DFT results

We ran G₀W₀@r²SCAN (with r²SCAN's spin-orbit coupling added) on ordered ZnGe0.5Si0.5P2 [I-4] and found that its calculated direct bandgap Eg,dir (G0W0 with SOC) is 2.18 eV and its calculated direct QP gap minus fundamental QP gap (G_0W_0, SOC included) is 0.13 eV. We ran r²SCAN+rVV10, without spin-orbit coupling, at 300 K on Ge3N4 [P31c] and found that its conduction-band density of states effective mass is 0.26 m_e and its hole density-of-states effective mass is 5.97 m_e. We ran r²SCAN+rVV10 on LiH5C3O4 [P21/c] and found that its net magnetization is 0.00 μB/atom. We ran r²SCAN on intermetallic SrAu2 [Imma] and found that its elastic shear modulus is 21 GPa and its elastic modulus is 56 GPa. When intermetallic La3Ni2Ga3 [C2/m] is calculated with r²SCAN, the net magnetization is 0.00 μB/atom. We ran HSE06 on Ni3O5B [Pbam] and found that its enthalpy of formation is -1.70 eV atom⁻¹. When LiCu3TiTe4 (lithium copper titanium telluride) [P-43m] is calculated with r²SCAN+rVV10, the compression modulus is 44 GPa. We ran r²SCAN on Y5Co2Te2 [Cmcm] and found that its elastic shear modulus is 36 GPa and its elastic modulus is 90 GPa.